Calculated properties

Calculations on Ti substituting for Nb in Cs5Nb2S4Cl9 (Immm) (1 in 4) with HSE06 hybrid DFT yield a computed largest energy gap near the Fermi level of 1.659 eV, a computed E_gap (HOMO-LUMO) of 1.659 eV, a M_tot per cell of 1 μ_B and a largest single-site spin moment (m_max) of 0.447 μ_B.
With rVV10, we obtain for Cr substituting for W in WMoS2Se2 (Pmn21) (1 in 4) a substitution energy of 0.4 eV.
Calculations on the AlTi2(10-10) surface (P6_3/mmc, hexagonal) (7.8 Å film) with r2SCAN meta-GGA yield a γ_surf of 2.4 J m-2.
With GGA-PBEsol, we obtain for the Ni6Pt(11-20) surface (R-3m, rhombohedral) (3.8 Å film) a γ_surf of 2.5 J m-2.
With r2SCAN+rVV10, we obtain for Ru_Sn (3-fold site) in O4Sn3 (P2_1/c, monoclinic) (1 in 12) an a of 7.614 angstrom, a unit-cell parameter b of 4.785 angstrom, a unit-cell parameter c of 5.751 angstrom, an average distance from the impurity site to the 3 nearest atoms of 2.089 angstrom and a ΔV_atom/V_atom of -7.419 %.
With r2SCAN meta-GGA, we obtain for Pd_Ni in GeNi2Pt2Si (P4mm, tetragonal) (1 in 8) an a of 3.613 angstrom, a unit-cell parameter c of 6.138 angstrom, an average distance from the impurity site to the 12 nearest atoms of 2.638 angstrom and a ΔV_atom/V_atom of 1.854 %.
Experimentally, bulk STl (I4/mcm) has a band gap of 0.9 eV. With HSE06 hybrid DFT, we obtain for the tetragonal STl(100) surface (I4/mcm, tetragonal) (7.7 Å film) a computed electronic band gap of 2.1 eV.
Calculations on Ge substituting for C (site 2 of 2) in Ti4C3O (Cmmm) (1 in 12) with DFT-LDA yield a density of states within about 0.4 eV of the Fermi energy of 0.360 states/eV per atom.
With HSE06 hybrid DFT, we obtain for the (10-10) surface of FeNi2 (P-62m) (17.6 Å film) (remark: doubtful: the cells may be in different spin or electronic states, so their differences needn't come from the stated change) a density of states within about 0.2 eV of the Fermi energy of 0.331 states/eV per atom, a spin polarisation of the electronic states near the Fermi level of -29.94 % and a largest single-site spin moment (m_max) of 3.361 μ_B.
Calculations on the (010) surface of Zr3Ru2Si4 (C2/m) (6.0 Å film) with r2SCAN meta-GGA yield a density of states within about 0.2 eV of the Fermi energy of 0.699 states/eV per atom.
Calculations on Bi_S (site 2 of 4) in HfS4Se4Zr3 (P1, triclinic) (1 in 8) with HSE06+D3(BJ) (remark: doubtful: the cell isn't fully relaxed) yield a computed E_gap (HOMO-LUMO) of 0.000 eV.
Calculations on InTe2Tl3 (Cm, monoclinic) with GGA-PBEsol yield a crystal density of 8.133 g/cm3, an avg. NN distance r_NN of 3.120 angstrom, an a of 24.25 angstrom, a unit-cell parameter b of 4.485 angstrom, a unit-cell parameter c of 7.796 angstrom and an angle β between the conventional lattice vectors a and c of 108.7 °.
Calculations on AgCu (P4/mmm) with GGA-PBEsol (remark: without LO-TO splitting) yield a highest Γ-point phonon frequency of 241 cm^-1.
Calculations on AuPdZr4 (P4/mmm, tetragonal) with GGA-PBEsol yield a bulk modulus B_0 of 134 GPa.
With GGA-PBEsol, we obtain for V_Cd× (next to 4 Te) in Cd6STe5 (C222, orthorhombic) (24-atom cell, from the pure elements) (remark: doubtful: it relaxed to a cell whose proportions differ from the given one's by over 8%) a defect formation enthalpy ΔH_f of 2.5 eV.
Calculations on AlAuLiSc (F-43m, cubic) with HSE06 hybrid DFT yield a computed electronic band gap of 0.6 eV.
Calculations on PdZn7 (Fm-3m, cubic) with GGA-PBEsol yield a density of states within about 0.4 eV of the Fermi energy of 0.256 states/eV per atom.
With vdW-DF3-opt2, we obtain for the AgPdSc2(110) surface (P4/mmm, tetragonal) (7.0 Å film) (remark: doubtful: the k-mesh, or the interpolation on it, may be too coarse) a density of states within about 0.2 eV of the Fermi energy of 0.978 states/eV per atom.
Calculations on the HNi2(10-10) surface (P-3m1, trigonal) (10.9 Å film) with HSE06 hybrid DFT yield a computed electronic band gap of 0.0 eV.
With HSE06 hybrid DFT, we obtain for Cl2F12KRb (R-3, rhombohedral) a computed electronic band gap of 4.7 eV.
Calculations on Cu_Li in IrLiSn4 (Fmmm, orthorhombic) (1 in 4) with PET-OMAD-S (machine-learned potential) yield a substitution energy of 1.2 eV.
Calculations on NiRh2O4 (I41/amd) with GGA-PBEsol yield an a of 5.968 angstrom and a unit-cell parameter c of 8.387 angstrom.
With DFT-LDA, we obtain for a neutral Sc-on-Si antisite (next to 6 Sc and 3 Zr) in ScZrSi (P-62m) (27-atom cell) a density of states within about 0.4 eV of the Fermi energy of 1.012 states/eV per atom.
With HSE03, we obtain for the CaCu3Mg3(0001) surface (P6_3/m, hexagonal) (8.4 Å film) (remark: doubtful) a density of states within about 0.2 eV of the Fermi energy of 0.368 states/eV per atom.
Calculations on Be2GeP4Sn (I-4, tetragonal) with SevenNet-l3i5+D3(BJ) (machine-learned potential) yield a bulk modulus B_0 of 80 GPa.
Calculations on the (10-10) surface of Au2Zn3 (P-3m1) (11.1 Å film) with r2SCAN meta-GGA yield a work function φ of 4.5 eV.
Calculations on AlGaO2Sc6 (Fmmm, orthorhombic) with GGA-PBEsol yield a density of states within about 0.4 eV of the Fermi energy of 0.582 states/eV per atom, a polycrystalline shear modulus in the Voigt-Reuss-Hill approximation of 46.62 GPa, a Young's modulus E in the Hill approximation of 120.8 GPa, a frequency of the highest optical mode at Γ in the computed cell of 518.7 cm^-1, an energy relative to the composition-weighted average of Sc3GaO and Sc3AlO in their Pmmm forms of 1.823 meV/atom and a Voigt-Reuss-Hill Poisson ratio ν_VRH of 0.295.
Calculations on Al2GaLa2Si3 (Pm, monoclinic) with r2SCAN meta-GGA (remark: doubtful: the k-mesh, or the interpolation on it, may be too coarse) yield an a of 6.503 angstrom, a unit-cell parameter b of 4.512 angstrom and a unit-cell parameter c of 6.509 angstrom.
Calculations on the CaSi4Sr(100) surface (I-4m2, tetragonal) (10.8 Å film) with r2SCAN meta-GGA (remark: doubtful) yield a density of states within about 0.2 eV of the Fermi energy of 0.359 states/eV per atom.
With HSE06 hybrid DFT, we obtain for V_Zr× (site 2 of 2) in a sheet of HfS3Se3Zr2 (27-atom cell, from the pure elements) (remark: doubtful: it includes the strain energy of another functional's geometry) a defect formation enthalpy ΔH_f of 6.9 eV.
With DFT-LDA, we obtain for the AgCuNiSn(10-10) surface (R-3m, rhombohedral) (3.8 Å film) a work function φ of 4.1 eV.
Calculations on the (001) surface of LiBeN (P21/c) (4.7 Å film) with r2SCAN meta-GGA yield an electron affinity of 3.6 eV.